Simulation summary

AgCo (R-3m) (at p = 3 GPa) was studied in PBE, where its mean atomic volume equals 14 Å^3/atom.
Within rVV10, AuAlI4 (R-3m) is found to have a mean atomic volume of 33 Å^3/atom.
PbZnMg10 (P-62m) (biaxially strained by -0.75% in the (0001) plane) was studied in SevenNet-0 (machine-learned potential), where its mean atomic volume equals 23 Å^3/atom.
Within PBE, CoV2C2 (Pnnm) is found to have a mean atomic volume of 9 Å^3/atom.